Computed values

At the ωB97X-D3(BJ) level, gaseous LaMe3 (name: trimethyllanthanum) shows a distance between the central La atom and a coordinating C atom of 2.490 Å, a minimum bond angle θ(C–La–C) of 108 ° and a widest C–La–C angle of 109 °. According to ωB97X-D3(BJ), gaseous LaMe2⁺ (singlet, cation of: dimethyllanthanum) has a distance between the central La atom and a coordinating C atom of 2.405 Å and a θ(C–La–C) of 105 °.